Calculated properties

DD-PBE0 on HSE06 geometries run on HfO2 [Pca21], La on Hf's site, charge +2, spin 3/2, about C1 symmetry, nucleus: O with 2 Hf at 2.01 to 2.12 Å, 1 O at 2.29 Å and 1 La at 2.48 Å, 2.29 Å from the atom with the most spin (remark: a lower, rearranged state exists; the ground state is unsure; the defect's images may have set the spin's place; the electron may be partly the host's own) finished: a_iso(¹⁷O) = -14.1 MHz, uniaxial hyperfine constant b of the oxygen-17 nucleus (A∥ = a + 2b) = -19.4 MHz, oxygen-17 quadrupole coupling constant (QCC) = -5.79 MHz, spin-up minus spin-down electron count in the atom's Voronoi cell = 0.359 electrons